Calculated properties

| compound | space group | case | functional | CBM deformation potential E_def [eV] |
|---|---|---|---|---|
| SnWO₄ | Pnna, #52 | temperature: 900, bands: hse06, carriers: electrons, doping: 19 | strained cells' levels (r²SCAN, without spin-orbit coupling) | 4.2 |
| MgHgSn2P4 | I-4 | - | strained cells' levels (r²SCAN, without spin-orbit coupling) | 5.4 |
| NaLiAg₆Ni₂Pd₂O₁₂ | R3, #146 | temperature: 600, bands: hse06, carriers: electrons, doping: 19 | strained cells' levels (r²SCAN, without spin-orbit coupling) | 3.1 |
| Ag2ZnSiTe4 | Pc | temperature: 600, bands: hse06, carriers: electrons, doping: 19 | strained cells' levels (r²SCAN, without spin-orbit coupling) | 5.8 |
| CuZnAuSiTe₄ | I-4, #82 | temperature: 600, bands: hse06, carriers: electrons, doping: 19 | strained cells' levels (r²SCAN, without spin-orbit coupling) | 5.4 |
| monoclinic ZnAs₂ | - | - | strained cells' levels (r²SCAN, without spin-orbit coupling) | 2.9 |
| Sb2Te3 | Pnma | temperature: 600, bands: hse06, carriers: electrons, doping: 19 | strained cells' levels (r²SCAN, without spin-orbit coupling) | 2.1 |
| HgAs2 | P43212 | temperature: 600, bands: hse06, carriers: electrons, doping: 19 | strained cells' levels (r²SCAN, without spin-orbit coupling) | 1.0 |
| perovskite BaSnO₃ | - | - | strained cells' levels (r²SCAN, without spin-orbit coupling) | 10.7 |
| TlCuHfS₃ | P2₁/m, #11 | temperature: 900, bands: hse06, carriers: electrons, doping: 19 | strained cells' levels (r²SCAN, without spin-orbit coupling) | 1.7 |
| CdZnSb₄ | P2₁2₁2₁, #19 | - | strained cells' levels (r²SCAN, without spin-orbit coupling) | 1.4 |
| Li₃BaYMg₂Sb₄ | P3m1, #156 | temperature: 600, bands: hse06, carriers: electrons, doping: 19 | strained cells' levels (r²SCAN, without spin-orbit coupling) | 2.8 |